Q: What does r2SCAN give for Sr₃ScNb₂O₉ in P3̄m1, #164?
A: The reflectance (450 nm) is 10 %, the reflectance (550 nm) is 6 %, the reflectance (633 nm) is 4 % and the reflectance (650 nm) is 4 %.

Task: estimate the r2SCAN result for CaZn₂Al₃ in P6/mmm, #191.
Answer: reflectance (450 nm) 70 %, reflectance (550 nm) 65 %, reflectance (633 nm) 69 % and reflectance (650 nm) 68 %

Task: estimate the r2SCAN result for YSnGe in Cmcm.
Answer: reflectance (450 nm) 47 %, reflectance (550 nm) 50 %, reflectance (633 nm) 55 % and reflectance (650 nm) 55 %

Task: estimate the r2SCAN result for GaAl₅ in P3̄m1, #164.
Answer: reflectance (450 nm) 91 %, reflectance (550 nm) 90 %, reflectance (633 nm) 89 % and reflectance (650 nm) 88 %

Task: estimate the r2SCAN result for Sc₂ZrAu₄Zn₂ in Amm2, #38.
Answer: reflectance (450 nm) 50 %, reflectance (550 nm) 57 %, reflectance (633 nm) 58 % and reflectance (650 nm) 58 %

Q: What does r2SCAN give for Pd₂SnBi in Pbcm, #57?
A: The reflectance (450 nm) is 59 %, the reflectance (550 nm) is 68 %, the reflectance (633 nm) is 76 % and the reflectance (650 nm) is 76 %.

Task: estimate the r2SCAN result for La₂TcPt₃Si₄ in P4̄m2, #115.
Answer: reflectance (450 nm) 46 %, reflectance (550 nm) 49 %, reflectance (633 nm) 54 % and reflectance (650 nm) 53 %

Q: What does r2SCAN give for Ba₂Pd₆Bi in C2/m, #12?
A: The reflectance (450 nm) is 42 %, the reflectance (550 nm) is 44 %, the reflectance (633 nm) is 51 % and the reflectance (650 nm) is 51 %.

Task: estimate the r2SCAN result for Hf₂Ni₂Cu in Immm, #71.
Answer: reflectance (450 nm) 55 %, reflectance (550 nm) 53 %, reflectance (633 nm) 58 % and reflectance (650 nm) 59 %

Task: estimate the r2SCAN result for RhPtCuZn in F4̄3m, #216.
Answer: reflectance (450 nm) 56 %, reflectance (550 nm) 57 %, reflectance (633 nm) 58 % and reflectance (650 nm) 58 %

Task: estimate the r2SCAN result for ZrTi₂Ni₉ in R3̄m, #166.
Answer: reflectance (450 nm) 66 %, reflectance (550 nm) 66 %, reflectance (633 nm) 62 % and reflectance (650 nm) 62 %

Task: estimate the r2SCAN+rVV10 result for CeTe in Pm3̄m, #221.
Answer: reflectance (450 nm) 32 %, reflectance (550 nm) 29 %, reflectance (633 nm) 25 % and reflectance (650 nm) 24 %

Q: What does r2SCAN+rVV10 give for LaSnSb₂ in C222₁, #20?
A: The reflectance (450 nm) is 53 %, the reflectance (550 nm) is 56 %, the reflectance (633 nm) is 54 % and the reflectance (650 nm) is 54 %.

Task: estimate the r2SCAN result for La₂Rh₃CuAs₄ in P4̄m2, #115.
Answer: reflectance (450 nm) 41 %, reflectance (550 nm) 37 %, reflectance (633 nm) 41 % and reflectance (650 nm) 43 %

Task: estimate the r2SCAN result for Ba₂Mg₄ZnIn₃ in P4̄m2, #115.
Answer: reflectance (450 nm) 52 %, reflectance (550 nm) 48 %, reflectance (633 nm) 48 % and reflectance (650 nm) 48 %

Q: What does r2SCAN give for RuIrSi2 in Cm?
A: The reflectance (450 nm) is 48 %, the reflectance (550 nm) is 42 %, the reflectance (633 nm) is 42 % and the reflectance (650 nm) is 43 %.

Task: estimate the r2SCAN result for SrCu₂Zn₁₀ in Fmmm, #69.
Answer: reflectance (450 nm) 71 %, reflectance (550 nm) 72 %, reflectance (633 nm) 73 % and reflectance (650 nm) 73 %

Task: estimate the r2SCAN result for Y₄RuRh in C2/c, #15.
Answer: reflectance (450 nm) 51 %, reflectance (550 nm) 48 %, reflectance (633 nm) 47 % and reflectance (650 nm) 47 %

Task: estimate the r2SCAN result for LaNiIr2Al4 in R-3m.
Answer: reflectance (450 nm) 48 %, reflectance (550 nm) 54 %, reflectance (633 nm) 55 % and reflectance (650 nm) 56 %

Task: estimate the r2SCAN result for Zr₂AuZn₂ in C2/m, #12.
Answer: reflectance (450 nm) 50 %, reflectance (550 nm) 53 %, reflectance (633 nm) 57 % and reflectance (650 nm) 57 %

Q: What does r2SCAN give for La₃Cu₂Al₃ in Cmcm, #63?
A: The reflectance (450 nm) is 60 %, the reflectance (550 nm) is 61 %, the reflectance (633 nm) is 57 % and the reflectance (650 nm) is 57 %.

Q: What does r2SCAN give for LaRh₂B₂ in I4/mmm, #139?
A: The reflectance (450 nm) is 42 %, the reflectance (550 nm) is 43 %, the reflectance (633 nm) is 48 % and the reflectance (650 nm) is 50 %.

Q: What does r2SCAN give for ZnHf₃N₂ in P6₃/mmc, #194?
A: The reflectance (450 nm) is 55 %, the reflectance (550 nm) is 52 %, the reflectance (633 nm) is 57 % and the reflectance (650 nm) is 58 %.

Q: What does r2SCAN give for Ti₃RuRh₂ in P4/mmm, #123?
A: The reflectance (450 nm) is 51 %, the reflectance (550 nm) is 48 %, the reflectance (633 nm) is 48 % and the reflectance (650 nm) is 48 %.

Q: What does r2SCAN give for LaCuAl₅ in P4/mmm, #123?
A: The reflectance (450 nm) is 63 %, the reflectance (550 nm) is 65 %, the reflectance (633 nm) is 59 % and the reflectance (650 nm) is 58 %.

Task: estimate the r2SCAN result for YSc₂Au₄Si₄ in Immm, #71.
Answer: reflectance (450 nm) 47 %, reflectance (550 nm) 52 %, reflectance (633 nm) 51 % and reflectance (650 nm) 51 %

Task: estimate the r2SCAN result for YPd₄Si in Cmmm, #65.
Answer: reflectance (450 nm) 50 %, reflectance (550 nm) 58 %, reflectance (633 nm) 64 % and reflectance (650 nm) 65 %

Q: What does r2SCAN give for NiCu₃Al₂ in Cmmm, #65?
A: The reflectance (450 nm) is 56 %, the reflectance (550 nm) is 53 %, the reflectance (633 nm) is 46 % and the reflectance (650 nm) is 48 %.

Q: What does r2SCAN give for LaNiSi₃ in I4mm, #107?
A: The reflectance (450 nm) is 55 %, the reflectance (550 nm) is 56 %, the reflectance (633 nm) is 57 % and the reflectance (650 nm) is 57 %.

Task: estimate the r2SCAN result for SrCo2In9 in P6/mmm.
Answer: reflectance (450 nm) 65 %, reflectance (550 nm) 60 %, reflectance (633 nm) 62 % and reflectance (650 nm) 63 %

Task: estimate the r2SCAN result for Ca₃ZrNb₂N₆ in C2/m, #12.
Answer: reflectance (450 nm) 31 %, reflectance (550 nm) 24 %, reflectance (633 nm) 15 % and reflectance (650 nm) 13 %

Q: What does r2SCAN give for SrIn₃Al in I4mm, #107?
A: The reflectance (450 nm) is 71 %, the reflectance (550 nm) is 59 %, the reflectance (633 nm) is 59 % and the reflectance (650 nm) is 59 %.